m-phase ZrO2 with P21/c symmetry, in-plane lattice fixed to the polar phase's (111) plane at -1% biaxial strain, most stable orientation of this phase by r²SCAN+rVV10 (remark: not checked against measurements; the monoclinic phase is strongly distorted) -> mean static permittivity (at fixed strain) 23.9, static permittivity normal to the film (at fixed strain, with its long axis at about 55° to the film's normal, its twofold axis at about 55° to the film's normal and the normal within its acute angle) 22.0, mean optical permittivity 4.87, lowest principal static permittivity (at fixed strain) 16.8, middle principal static permittivity (at fixed strain) 23.3, highest principal static permittivity (at fixed strain) 31.6
aluminum nitride, S_{N}–Va_{Al} pair, charge -2, atom: S with 3 Al at 2.20 to 2.23 Å, part of the defect by HSE06 ΔSCF on r²SCAN geometries (remark: such values missed their lab check, which had only other elements) -> core-level S 2p binding-energy shift (relative to S on N's site at charge +1) -2.22 eV
single cobalt adatom on one pseudomorphic layer of Co on Cu(111) by transition-state theory on PBEsol (remark: not checked against measurements; the added element's arrangement is assumed; only a scale, as the barrier is under 3 kT) -> rate per path of hopping in the easiest direction (250 °C) 1.8e+11 s⁻¹, rate per path of hopping in the easiest direction (400 °C) 3.3e+11 s⁻¹
P_Se defect in a free-standing 2H-MoSe2 monolayer by HSE06 (remark: such sites, shapes and spins missed their lab check) -> net spin moment (charge +1) 0.0 μB, distance from the P atom to its nearest neighbour, Mo (charge +1) 2.29 Å, Bader charge of the P atom (charge +1) -0.35 e, net spin moment (charge 0) 1 μB, distance from the P atom to its nearest neighbour, Mo (charge 0) 2.36 Å, Bader charge of the P atom (charge 0) -0.44 e
beta-silicon nitride, C_{i}, charge 0, spin 1, about Cs symmetry, nucleus: Si with 3 N at 1.71 to 1.74 Å and 1 C at 1.86 Å, 2.35 Å from the atom with the most spin by r²SCAN on HSE06 geometries (remark: the isotropic part lacks core polarization) -> isotropic ²⁹Si hyperfine coupling a -44.2 MHz, axial ²⁹Si hyperfine coupling b (A∥ = a + 2b) -3.80 MHz
rearranged form of bare β-Ga2O3(010), after replacing 10.2 O per nm² by S, reaction O(surface) + H2S(g) → S(surface) + H2O(g), 1.37 nm^2 surface supercell by RPBE//r²SCAN+rVV10 (remark: not checked against measurements; a rebuilt layer, which a real surface needn't reach) -> mean reaction energy (from zero up to this coverage) -0.48 eV, mean reaction energy (from 7.3 per nm² up to this coverage) 0.02 eV
the Σ15 (5-12)[11-2] symmetric tilt grain boundary in L12 Al3Sc by GGA-PBEsol (remark: not checked against measurements) -> grain boundary energy 1.020 J/m²
OH-terminated anatase TiO2(001) (4.7 terminal OH nm⁻²), C atom (in C2F3O2; bonded to 3 F and C) of the adsorbed product of the step OH* + CF3COOH → O2CCF3* + H2O, surface concentration Γ = 0.78 nm⁻² by HSE06 ΔSCF on r²SCAN+rVV10 geometries (remark: its lab check passed, but had no case like this; the real surface's full reconstruction is left out; the product may have lower forms) -> core-level C 1s binding energy (from the vacuum level of the adsorbate-free surface, calibrated to one measured line) 297.89 eV
an intermediate of the gas-phase insertion AlH(CH3)2 + SiF2 → Al(SiHF2)(CH3)2, singlet, with both the old and the new bonds, off the path by PW6B95-D3(BJ)//ωB97X-D3(BJ) (remark: not checked against measurements) -> enthalpy at 298 K relative to the separated reactants -102.5 kJ/mol
polar orthorhombic (Pca21) HfO2 with Y on 12.5% of the cation sites and Ta on 12.5% of the cation sites, stress-free, one quasi-random Hf24Y4Ta4O64 cell, single domain, axis 1 the long one and 3 along the polarization as counted from fluorite by r²SCAN+rVV10 (remark: not checked against measurements) -> elastic constant C44 93 GPa, elastic constant C55 90 GPa, elastic constant C66 132 GPa
interstitial fluorine in amorphous indium gallium zinc oxide (In:Ga:Zn = 1:3:6), site where it relaxes to a fluoride ion in the -1 charge state, d(F–Zn) = 2.06, 2.10, 2.23 Å, EF = EC, μ_F = ½E(F2) by r²SCAN (remark: a learned potential made the glass; not checked against measurements; one site in one model) -> formation energy (charge -1) -3.60 eV
a-In–Ga–Zn–O with cation ratio In:Ga:Zn = 4:1:1, O vacancy holding one H (charge 0; as H on metal; the missing O was bonded to 3 In and 1 Zn; nearest metals In at 1.9 Å, Ga at 1.9 Å, In at 2.5 Å, In at 3.0 Å and Zn at 3.0 Å) by LAK on r²SCAN geometries (remark: not checked against measurements; a learned potential made the glass; the structure isn't a minimum in HSE06; it may ionize in a larger cell; this form is never the stable one in HSE06) -> standard deviation of the whole ESR pattern from In, Ga and H hyperfine splittings 127.5 mT, standard deviation of the whole ESR pattern from In, Ga and H hyperfine splittings (without the nucleus that adds most) 47.6 mT, participation ratio of the spin (as a share of a cell of about 170 atoms) 0.052